Compound & Case & Method & Remark & Result \\
\hline
gallium arsenide & interstitial Mn atom, q = +2, 5 unpaired spins, without phonon-carrier scattering & HSE06 (partly with r²SCAN force constants) + T-matrix and Boltzmann transport & the same calculation in r2SCAN missed its lab check on dopants that give free carriers; the defect's scattering is probably a little low; leaves out scattering by the defect's spin or reorientation & kL (300 K, defect conc. 1e17 cm⁻³) 46.2 W m⁻¹ K⁻¹; kL (300 K, defect conc. 1e18 cm⁻³) 45.9 W m⁻¹ K⁻¹; lattice thermal conductivity κl (300 K, 1e19 defects/cm³) 43.5 W m⁻¹ K⁻¹; κL at 300 K with 1 × 10²⁰ defects/cm³ 31.7 W m⁻¹ K⁻¹; phononic thermal conductivity at 300 K with 1 × 10²¹ defects per cubic centimetre 14.8 W m⁻¹ K⁻¹ \\
silicon & Au substitutional paired with a Si interstitial, net spin moment: 0 μB for charge +1, 1 μB for charge 0 & r²SCAN & it has rearranged away from the named sites; one charge is never the lowest (negative U); such values missed their lab check & reorganization energy in charge state +1, from the optimized geometry of charge state 0 0.18 eV \\
reaction Al(C2H5)3* → Al(C2H5)2* + C2H5* on Al/Ni-terminated NiAl(110) precovered with 2.4 dmap per nm² & 1.64 nm² cell, dmap: 1-dimethylamino-2-propoxide & RPBE//rev-vdW-DF2 & it may split as it lands; the layer has a lower arrangement that the search missed; the saddle has no imaginary mode on a rigid slab; the reactant is unbound in this method, so this means little & forward activation barrier from the adsorbed reactant 1.44 eV \\
gas-phase ion-pair formation e⁻ + AsMe2Ph → AsMe2⁺ + Ph⁻ + e⁻ & - & CCSD(T)//ωB97X-D3(BJ) & not checked against measurements & minimum energy thermochemically required for the reaction at 0 K 10.01 eV \\